## orthorhombic TiCrB3 in No. 63
r2SCAN meta-GGA results
minimum B–B interatomic distance: 1.73 angstrom
NN Cr–B separation: 2.20 angstrom
NN Ti–B separation: 2.34 angstrom

## monoclinic LaAuGa4 in No. 11
r2SCAN meta-GGA results
imaginary dielectric function ε_2 (interband only) at 3 eV: 14
imaginary dielectric function ε_2 (interband only) at 5 eV: 6.4

## orthorhombic SrAu5Zn2 in No. 71
r2SCAN meta-GGA results
L*: 90
a* (CIELAB colour): -4
CIELAB b*: 9
CIELAB chroma: 9

## CsFe2S3 in Cmcm
r2SCAN+rVV10 results
magnetization M: 0.00 Bohr magnetons per atom

## orthorhombic SrBr2 in No. 62
r2SCAN+rVV10 results
average Sr Bader charge: 1.60 e
average Br Bader charge: -0.80 e

## MgGeP in P-3m1
r2SCAN meta-GGA results
reflectance trough wavelength: 650 nm
reflectance at the dip: 24 %

## tetragonal ScHfCo2 in No. 123
r2SCAN meta-GGA results
Sc-site V_zz: 0.62 ×10²¹ V/m²
asymmetry parameter of the electric field gradient at Sc: 0.00
unsigned quadrupole coupling constant (QCC) of Sc: 3.30 MHz
highest Sc NQR frequency: 0.707 MHz
Hf-site V_zz: -3.47 ×10²¹ V/m²
asymmetry parameter of the electric field gradient at Hf: 0.00

## rhombohedral Mg2SbS in No. 166
r2SCAN meta-GGA results
formation energy per atom: -0.94 eV/atom

## LaMg2Ge2 in I4/mmm
r2SCAN meta-GGA results
average volume per atom: 22.4 Å3/atom

## orthorhombic YHf2NiCu2Al3 in No. 38
r2SCAN meta-GGA results
average volume per atom: 16.7 Å3/atom

## tetragonal Pd4Au3Pb in No. 139
r2SCAN meta-GGA results
plasma energy ħω_p: 5.29 eV
RMS Fermi velocity: 6.93 ×10⁵ m/s
interconnect figure of merit ρλ: 12.9 ×10⁻¹⁶ Ω m²
plasma frequency along the direction where it is lowest: 5.04 eV
maximum plasma frequency: 5.76 eV
ρ_0λ along the best axis: 11.7 ×10⁻¹⁶ Ω m²

## monoclinic NiGeAs4 in No. 14
r2SCAN meta-GGA results
average Ni Bader charge: 0.15 e
average Ge Bader charge: 0.50 e
average As Bader charge: -0.16 e

## monoclinic Ca2N2S in No. 15
r2SCAN meta-GGA results
stiffness coefficient c44: 32.9 GPa
stiffness coefficient c55: 37.8 GPa
stiffness coefficient c66: 53.2 GPa
stiffness coefficient c15: 12.1 GPa
stiffness coefficient c25: -9.1 GPa
stiffness coefficient c35: 1.3 GPa

## orthorhombic Pt3SnBi2 in No. 63
r2SCAN meta-GGA results
density of states at the Fermi level: 0.42 per eV per atom

## monoclinic Rb3Pm2DyTe6 in No. 12
r2SCAN+rVV10 results
conduction-band density-of-states effective mass: 1.3 m_e
N_c at 300 K: 3.8e+19 cm^-3
ΔE to next CB: 0.20 eV
effective mass of holes: 0.53 m_e
density of states effective mass of holes: 1.0 m_e
effective density of states in the valence band at 300 K: 2.7e+19 cm^-3

## Tl2RuCl6 in I4/mmm
r2SCAN+rVV10 shifted to the HSE06 gap results
calculated absorption onset relative to the band gap: 0.09 eV
photon energy hν at the 10 per micron onset of direct absorption: 2.62 eV
α_dir(589 nm): 0.39 per μm
maximum theoretical PV efficiency for a 0.5-micrometer-thick absorber (direct absorption only): 17.9 %